DFT results

DFT (PBEsol) predicts that neutral hafnium on the zinc site in C2Hf4InZn (P-6m2, #187) (32-atom supercell) has a DOS near EF (about ±0.4 eV) of 0.385 states/eV per atom.
hybrid DFT (HSE06) predicts that a (010) slab of GaN6Sc5 (C2/m, #12) (slab thickness = 9.4 Å) has a calculated minimum direct band gap of 2.152 eV.